DFT results

Crystal  Space group  Case  Functional  Result
orthorhombic magnesium silicon nitride  Pna2_1  biaxially strained by -0.8% in the (001) plane  PET-OMat-S (machine-learned potential)  cell volume per atom 10.7 Å3/atom
Al4CuPt  P4/mmm  -  SevenNet-l3i5 (machine-learned potential)  wavenumber of the lowest-lying optical phonon at the Brillouin zone centre (negative if imaginary) -67.22 cm⁻¹
BaNi2AsSb  I4mm  +4.5% uniaxial strain along [001], other dimensions held  MACE-MPA-0 (machine-learned potential)  ΔE vs. the undeformed cell 8.960 meV per atom; uniaxial normal stress (compression negative) 2.627 GPa
Sr7CaTi8O24  Pm-3m  +0.5% biaxial strain in the (111) plane  rigid-ion Morse (force field)  cell volume per atom 12.1 Å3/atom